crystal	theory	remark	log10 hole carrier concentration (cm-3)	acceptor ionization energy [eV]	μ − μ_sat [eV]
4H polytype of SiC containing 10^20.5 Al dopant atoms/cm³ after 2200 °C growth in a 10^−1 bar hydrogen ambient with anion share 0.5 followed by annealing at 1200 °C	r2SCAN	hydrogen from H2 or its compound with the anion, whichever gives it the lower chemical potential	20.50	0.160	-0.0795